## AuZn/6H-SiC(0001) Schottky junction
r2SCAN with HSE06 band edges results
remark: this method failed its lab check
electron injection barrier: 1.21 eV
hole injection barrier: 1.70 eV

## TiGe2(001) deposited on CaSe(100)
r2SCAN+rVV10 with HSE06 band edges results
remark: this method failed a lab check: a barrier's change between two metals on one substrate
electron injection barrier: 1.02 eV
hole injection barrier: 1.83 eV

## ZrPd3/ZnO(0001) Schottky junction
r2SCAN with HSE06 band edges results
remark: this method failed its lab check
electron injection barrier: -1.09 eV
hole injection barrier: 3.58 eV

## Fe(110) deposited on ferroelectric orthorhombic HfO2(110)
r2SCAN+rVV10 with HSE06 band edges results
remark: this method failed a lab check: a barrier's change between two metals on one substrate
electron injection barrier: 2.19 eV
hole injection barrier: 3.85 eV